DFT results

When InZnCsBr$_2$Cl$_4$ [No. 5] is calculated with B1WC (remark: doubtful: it includes the strain energy of another functional's geometry), the formation energy referenced to the P312 phases of CsZnInCl$_6$ and CsZnInBr$_6$ is -0.366 meV/atom.